Simulation summary

We ran HSE06 ΔSCF on r²SCAN+rVV10 geometries on a C atom (bonded to 3 H and C) of intact adsorbed acetic acid on hydroxylated (001) surface of monoclinic HfO₂ with 7.6 bridging OH groups per nm² (adsorbed at an areal density of 0.95/nm²) (remark: not checked against measurements; at best metastable, as a reacted form is lower) and found that its C 1s core-level shift (CLS) from the line of C with bonds to 3 H and to C in gas-phase AcOH is -0.36 eV.